DFT results

trigonal O2 S2 Ti3 Zr1 (space group P3m1), lattice fixed to that of ZrTi3C2S2
functional: optB88-vdW
average DOS within approximately ±0.2 eV of the Fermi level: 0.729 states/eV per atom

orthorhombic Al1 Ta2 Zn1 (space group Amm2), +1% biaxial strain parallel to (001)
functional: PBEsol
average DOS within approximately ±0.2 eV of the Fermi level: 0.474 states/eV per atom
mean magnitude of the group velocity on the Fermi surface: 3.874 10⁵ m/s
strain energy per atom: 3.323 meV atom⁻¹
average in-plane normal stress (+ tensile, − compressive): 3.291 GPa